DFT results

Compound  System  Method  Result
vapor-phase ligand metathesis of HfCl4 with AlH3 giving HfHCl3 and AlH2Cl  -  ωB97X-D3(BJ)  d(Hf–H) of the new bond in the first product 1.83 angstrom; Hf-H Mayer BO (bond formed, product 1) 0.98; net atomic charge of Hf in the first product by Hirshfeld partitioning 0.66 e; newly formed Al–Cl bond distance in product 2 2.10 angstrom; Mayer bond order of the new Al-Cl bond in the second product 1.18; Hirshfeld charge on Al in the second product 0.52 e
gaseous HfHCl⁺  doublet, cation of: chlorohydridohafnium  ωB97X-D3(BJ)  interatomic distance d(Hf-H) 1.788 angstrom; interatomic distance d(Hf-Cl) 2.226 angstrom; angle between the Hf–Cl and Hf–H bonds 103 °